Calculated properties

| crystal | symmetry | case | theory | remark | result | expt. |
|---|---|---|---|---|---|---|
| VMoO5 | Cm | - | DFT-r2SCAN | - | formation enthalpy -2.26 eV/atom | - |
| Na3Ca3Sb2Bi | P-62m | - | DFT-HSE06 | - | formation enthalpy -0.84 eV/atom | - |
| monoclinic Sr2ScSbO6 | - | (010) slab, 5.7 Å thick layer | HSE12s | - | theoretical band gap 4.22 eV | - |
| Y4AlCl5 | P-1 | neutral Al_i center, 30-atom host supercell | r2SCAN+SOC | - | electronic DOS in a window of about ±0.4 eV centered on the Fermi energy 0.392 states/eV per atom | - |
| TaW3S5Se3 | P1 | neutral V_S center (site 2 of 5), 24-atom host supercell | r2SCAN+D3(BJ)-ATM | doubtful: the average over energy may be far from the value at the Fermi level itself, and can even change the other way | electronic DOS in a window of about ±0.4 eV centered on the Fermi energy 0.140 states/eV per atom | - |
| Pd5Zn | P-62m | neutral V_Pd center (next to 10 Pd and 2 Zn), 36-atom host supercell | DFT-r2SCAN | - | average outward breathing displacement of the defect's nearest neighbours -0.041 Å; maximum host-atom displacement Δr_max 0.074 Å | - |
| Ga4N2PAs | Cm | neutral As_i center, 32-atom host supercell | optPBE-vdW | - | electronic DOS in a window of about ±0.4 eV centered on the Fermi energy 0.170 states/eV per atom | - |
| RbK2OsO4 | I-4m2 | - | DFT-PBEsol | - | formation enthalpy -1.39 eV/atom | - |
| Ga3AlAs4 | P3m1 | (11-20) surface, 10.0 Å film | PBE0@PBE | - | theoretical band gap 2.59 eV | Ga0.75Al0.25As (alloy, F-43m): band gap 1.81 eV (film, 300 K, direct, reflectivity) |
| IrRh7 | Fm-3m | neutral V_Rh center (next to 2 Ir and 10 Rh), 32-atom simulation cell, Rh-rich chemical potentials | DFT-r2SCAN | - | defect formation enthalpy ΔHf 1.88 eV | - |
| PtNiAl3 | P3m1 | (11-20) surface, 6.2 Å film | DFT-r2SCAN | - | theoretical band gap 0.00 eV | - |
| Cu2AsO4 | I41/amd | neutral O_i center, 28-atom host supercell | r2SCAN+D3(BJ)-ATM | - | electronic DOS in a window of about ±0.4 eV centered on the Fermi energy 0.217 states/eV per atom; near-EF spin polarization -99.41 %; net spin magnetic moment per cell 6 Bohr magnetons; largest local magnetic moment (spin contribution) 0.591 Bohr magnetons | - |